DFT results

1. HfO2 (P42/nmc), (100) surface, 7.1 Å film: DFT-LDA E_surf 1.43 J m⁻²
2. (101) Co₂B surface (I4/mcm), 4.8 Å thick film: MACE-MPA-0 (machine-learned potential) E_surf 2.71 J m⁻²